Within RPBE, a Si dangling bond (backed by two Si and one O) near the interface of HfO2/SiO2 on Si(001) (0.6 Å into the Si from interface 1, the upper (001) face of Si against SiO2, total charge 0, reaction: Si• + H2S → Si-SH + H) (remark: one path at one site in one model; the released atom ends up bonded, not free; more than one step, with one saddle converged; not checked against measurements) is found to have an E$_{TS}$ − E(DB⁰) − E(H$_2$S, gas) of 1.91 eV.